According to LDA+SOC, HfTi3C4 (Cmmm) (on the lattice of NbTi3C4) has a density of states N(E) averaged over approximately EF ± 0.2 eV of 0.148 states/eV per atom. According to PET-OMAD-S (machine-learned potential), ordered MoS1.5Se0.5 (Imm2) has an atomic volume of 18.3 Å³ per atom. According to r2SCAN+D3(BJ), Cr3S2 (I4/mmm) has a ρ of 5.411 g/cm3, a mean nearest-neighbor separation of 2.357 Å, an a-axis lattice constant of 2.947 Å, a lattice parameter c of 15.56 Å and an average distance from the Cr site to the atoms in its nearest-neighbour shell of 2.573 Å. At the r²SCAN level, Nb2Ni (I4/mcm) (biaxially strained by +2.4% in the (100) plane) shows a density of states N(E) averaged over approximately EF ± 0.2 eV of 1.084 states/eV per atom, a ΔE vs. the undeformed cell of 14.59 meV per atom and a mean in-plane normal stress in the tension-positive convention of 6.200 GPa. At the PET-OMAD-S (machine-learned potential) level, CaTe2 (I4/mcm) shows a C44 of 23.02 GPa and a Poisson's ratio νH in the Hill approximation of 0.242. At the HISS level, ScHf4N4 (I4/m) shows a calculated band gap Eg of 0.00 eV. According to SOGGA11, CaZrIr2Al (I-4m2) (remark: without LO-TO splitting) has a highest optical phonon frequency at Γ of 306 cm^-1. According to SevenNet-l3i5 (machine-learned potential), Cu2Co2PtNi (P4/mmm) (biaxially strained by +1% in the (001) plane) has an atomic volume of 12.2 Å³ per atom.